Calculated properties

The (010) surface of KNaPdS2 in Cmc21 (22.0 Å film) was studied in r2SCAN-L (remark: doubtful: it includes the strain energy of another functional's geometry), where its surface energy σ equals 0.56 J m-2.
a (100)-oriented TaNiP surface in #62 (6.0 Å film) was studied in DFT-r2SCAN, where its surface energy σ equals 2.58 J m-2.